First-principles data

Within ωB97X-D3(BJ), gaseous Mo(CO)5(thf) (name: pentacarbonyl(tetrahydrofuran)molybdenum) is found to have a min. Mo-C distance (centre to ligand) of 1.963 Å, a maximum centre-to-ligand Mo–C distance of 2.051 Å, a central atom–ligand distance d(Mo–O) of 2.282 Å, a smallest C–Mo–C valence angle of 88 °, a largest C–Mo–C bond angle of 177 ° and a smallest C–Mo–O bond angle of 91 °.